According to HSE06, CaRuZn2 [P4/mmm] has an elastic stiffness coefficient c13 of 57.21 GPa, an elastic stiffness coefficient c33 of 102.2 GPa, an elastic stiffness coefficient c44 of 54.06 GPa and a ν (Hill average) of 0.267.